PET-MAD-S 1.6 (machine-learned potential) gives neutral antisite Se on the Cd sublattice (site 4 of 5) in Mg₂Cd₅Se₂Te₅ (Cm, no. 8) (pure-element reservoirs, 42-atom supercell) a ΔEf of 2.47 eV. DFT (PBEsol) gives CoAl5 (P-3m1) a density of states within about 0.2 eV of the Fermi energy of 0.456 states/eV per atom, a spin polarization P close to the Fermi level of -16.28 %, a Voigt–Reuss–Hill shear modulus of 48.60 GPa, an E_VRH of 125.6 GPa, a C11 of 168.4 GPa and a C12 of 67.03 GPa. HSE06 hybrid DFT predicts that Mn substituting for Mg in MgZr3Ti2 (P4/mmm) (1 in 4) has a density of states within about 0.4 eV of the Fermi energy of 0.852 states/eV per atom, a spin polarization P close to the Fermi level of -0.24 %, a net spin magnetic moment per cell of 3.977 μ_B and a maximum local spin moment of 4.600 μ_B. HSE06 hybrid DFT predicts that Sb substituting for Se (site 4 of 7) in Pb₆Sn₂Se₇Te (Pm, no. 6) (1 out of 14) (remark: doubtful: it includes the strain energy of another functional's geometry) has an energy of substitution of 1.75 eV. r2SCAN meta-GGA predicts that Zn substituting for Pd in Pd₃Cu₄ (R-3, no. 148) (x_Zn = 8.33%) (remark: doubtful: the average over energy may be far from the value at the Fermi level itself, and can even change the other way) has a density of states within about 0.4 eV of the Fermi energy of 0.321 states/eV per atom. DFT (PBEsol) predicts that Ge(001) (P4₂/mnm, no. 136) (10.0-Å-thick slab passivated with hydrogen) has a surface energy referenced to the bulk and molecular H₂ of 0.159 J m-2. vdW-DF2 predicts that SrAl₂As₂ (P6₃/mmc, no. 194) has an average electron effective mass of 0.33 m_0. r2SCAN meta-GGA predicts that Zr₄GaSi (P4/mcc, no. 124) has a lattice parameter a of 6.670 Å, a unit-cell parameter c of 5.361 Å, a mass density of 6.444 g/cm3, a mean NN distance of 2.779 Å and a minimum interatomic distance of 2.680 Å. HSE06 hybrid DFT predicts that Ba₂SrCaBi₂ (P-4m2, no. 115) has a computed electronic band gap of 0.00 eV. r2SCAN meta-GGA gives LiCaAs(001) (Pnma, no. 62) (11.8 Å thick) an E_vac − E_VBM of 2.69 eV. HSE06 hybrid DFT gives SrBiBS₄(001) (C2/m, no. 12) (14.6 Å thick) a computed electronic band gap of 2.68 eV. r2SCAN+SOC predicts that Al substituting for Ga in Mg2RhGa (P63/mmc) (1 in 8) (remark: doubtful: it includes the strain energy of another functional's geometry) has an energy of substitution of -0.09 eV.